Calculated properties

Calculations on a sheet of CrPS₄ with rev-vdW-DF2 yield a computed band gap of 0.63 eV.
Calculations on HfGeO₄ (space group I4₁/a, tetragonal) with LDA (VWN) yield a computed band gap of 4.18 eV.
Calculations on AgCu₈ (space group I4/mmm, tetragonal) with MVS yield a computed band gap of 0.00 eV.
Calculations on Ta₂Co₃Ir (space group R3̄m, rhombohedral) with DFT-LDA yield a computed band gap of 0.00 eV.
Calculations on Co₅PtCu (space group I4mm, tetragonal) (+0.75% [110]/[001] shear strain) with HSE12 yield a computed band gap of 0.00 eV.
With DD-r²SCANH, we obtain for RbKZnSe (space group F4̄3m, cubic) (fixed RbKZnTe cell) a computed band gap of 2.76 eV.
With SCAN, we obtain for Cd2SnS3 (space group Immm) a computed band gap of 0.00 eV.
With DD-RSH-CAM, we obtain for Mg₄HgPbSe₄Te₂ (space group Cm, monoclinic) ((010) biaxial strain, ε = +1.5%) a computed band gap of 1.93 eV.
With r2SCAN meta-GGA, we obtain for InGa₄N₂As₃ (space group Imm2, orthorhombic) a computed band gap of 0.00 eV.
Calculations on GeH₃F₂NOS (space group P1̄, triclinic) (at a pressure of 0.5 GPa) with r²SCAN+D3(BJ) yield a computed band gap of 5.86 eV.
With HSE06 hybrid DFT, we obtain for Ca₂Si₃O₈ (space group C2/m, monoclinic) ((001) biaxial strain, ε = +0.5%) a computed band gap of 6.28 eV.
With HSE06 hybrid DFT, we obtain for Zn4SnTe4Se (space group Cm) a computed band gap of 1.61 eV.
With PBEsol+D3(BJ), we obtain for TeAsI (space group P21/m) (+2.4% biaxial strain in the (100) plane) a computed band gap of 0.85 eV.
With HSE06 hybrid DFT, we obtain for LuTaN₂O (space group P2₁/c, monoclinic) a computed band gap of 3.10 eV.
Calculations on Na₂InBiBr₆ (space group R3, rhombohedral) with DD-RSH-CAM yield a computed band gap of 3.19 eV.
With DFT (PBEsol), we obtain for Sc₄PtAu₂Ga (space group R3̄m, rhombohedral) a computed band gap of 0.00 eV.
With mBJ, we obtain for Sn₅S₂SeTe₂ (space group R3̄m, rhombohedral) ((0001) biaxial strain, ε = -0.8%) a computed band gap of 0.00 eV.
With DD-r²SCANH, we obtain for CsNa₂SbSe₄ (space group I4̄2m, tetragonal) ([100] axis strained by +1.6%, remaining dimensions unchanged) a computed band gap of 3.46 eV.
Calculations on BaCuSb (space group P63/mmc) with HSE06 hybrid DFT yield a computed band gap of 0.20 eV.
With r2SCAN meta-GGA, we obtain for Pb2HgSTe2 (space group I4/mmm) (remark: doubtful: the gap is so narrow that the bands may be crossed or inverted) a computed band gap of 0.02 eV.
Calculations on Cs₄Hg₂AsSb (space group Amm2, orthorhombic) (fixed Cs₄Au₂AsSb cell) with TASK yield a computed band gap of 0.00 eV.
Calculations on Sc₅AgAu₄ (space group P4/mmm, tetragonal) with HSE06 hybrid DFT yield a computed band gap of 0.00 eV.
Calculations on UIrSi (space group Pnma, orthorhombic) (+1.5% (001) biaxial strain, out-of-plane dimension fixed) with EV93 yield a computed band gap of 0.00 eV.
Calculations on TiSeS₄ (space group P2/m, monoclinic) (fixed ZrSeS₄ cell) with DD-RSH-CAM yield a computed band gap of 0.93 eV.
With LAK, we obtain for MoPtAgAl (space group F4̄3m, cubic) a computed band gap of 0.00 eV.
Calculations on UGeSe (space group I4/mmm, tetragonal) ([001] axis strained uniaxially by +0.5%) with HSE06 hybrid DFT yield a computed band gap of 0.00 eV.
With HSE06 hybrid DFT, we obtain for Hf₆GaN (space group R3̄, rhombohedral) a computed band gap of 0.00 eV.
Experiment gives unstrained MgTe (phase not stated) a band gap of 3.49 eV. With M06-SX, we obtain for B8 MgTe (+4.5% (0001) biaxial strain, out-of-plane dimension fixed) a computed band gap of 1.52 eV.
Calculations on EuCa₆ (space group R3̄, rhombohedral) with DFT (PBEsol) yield a computed band gap of 0.00 eV.
Calculations on Cs₃KAg₂As₂ (space group Pm, monoclinic) with HSE06 hybrid DFT yield a computed band gap of 1.52 eV.
With r²SCAN+D3(BJ), we obtain for NbRe₂S₂Se₄ (space group P3m1, trigonal) a computed band gap of 0.00 eV.
Measurements on Cu2ZnSiSe4 (wurtz-stannite, Pmn21) at ambient pressure find a band gap of 2.15 eV (indirect, E perpendicular to c, extrapolated to 0 K). Calculations on wurtzstannite Cu₂ZnSiSe₄ (at a pressure of 1.5 GPa) with HSE06 hybrid DFT yield a computed band gap of 1.80 eV.